First-principles data

[PBEsol+DMFT] Mo3VSe3Te5 [P3m1], neutral V-on-Mo antisite (site 2 of 3), 36-atom cell: largest lasting moment of a d shell in the paramagnet = 0.796 μB, largest instantaneous moment of a d shell = 1.985 μB
[r2SCAN] Zr2CS MAX phase(11-20) surface [#194], film thickness 8.5 Å: surface energy = 2.35 J/m2
[HSE06] Rb2LiRhBr6(11-20) surface [#164], film thickness 14.5 Å: mean distance to the nearest neighbour = 2.700 Å, distance between the film's outermost nuclei = 14.42 Å, shortest distance between two atoms = 2.475 Å
[r²SCAN+rVV10] In6Ga2PtO8 [#225], Hg(In), sublattice concentration 1/12 (remark: doubtful: it includes the strain energy of another functional's geometry): substitution energy = 3.14 eV
[optB88-vdW] C15 NbCo2, Mg(Co), sublattice concentration 1/16 (remark: doubtful: it includes the strain energy of another functional's geometry): substitution energy = 1.14 eV
[PBEsol] Ba5V5O14 [#164]: density of states within about 0.4 eV of the Fermi level = 0.389 states/eV per atom, spin polarisation near the Fermi level = 50.92 %, largest spin moment on one atom = 1.379 μB
[PBEsol] Ca2AuN(110) surface [#63], film thickness 3.4 Å: ionization energy = 2.65 eV
[HSE12s] LaYP2 [#166], Se(P), 25% Se substitution: density of states within about 0.4 eV of the Fermi level = 0.210 states/eV per atom